Computed values

| Compound | Space group | Case | Theory | Result |
|---|---|---|---|---|
| MgCd2Zn3Te6 | #25 | - | PBEsol+D3(BJ) | calculated widest gap near the Fermi level 0.982 eV; calculated gap between filled and empty levels 0.982 eV |
| ordered BiSbS1.5Te1.5 | - | two-dimensional (2D) nanosheet | PBEsol+D3(BJ) | ionization energy 5.09 eV |